Computed values

[GW (G₀W₀@PBE)] BaPbTi2O6 (I4mm): calculated smallest valence-to-conduction band gap at the same k-point = 3.675 eV
[LDA] SnZrS2Se2 (P3m1): calculated smallest valence-to-conduction band gap at the same k-point = 1.167 eV
[PBE+U] NaMn2InTe4 (I-42m): calculated smallest valence-to-conduction band gap at the same k-point = 1.700 eV
[PBEsol] ScCdInO4 (R3m), +2.4% biaxial strain in the (0001) plane: calculated smallest valence-to-conduction band gap at the same k-point = 1.246 eV
[HSE06] wurtzite Si0.5Ge0.5 (P6_3mc): calculated smallest valence-to-conduction band gap at the same k-point = 1.010 eV
[HSE06@PBE] Al3BN4 (P-43m), +3.6% equibiaxial strain in (001): calculated smallest valence-to-conduction band gap at the same k-point = 4.225 eV
[HSE06] AgF2H (R-3m): calculated smallest valence-to-conduction band gap at the same k-point = 3.713 eV
[HSE06@PBE] ordered Ge0.25Si0.75O2 (C2/m), ε_[001] = -1%, uniaxial: calculated smallest valence-to-conduction band gap at the same k-point = 6.263 eV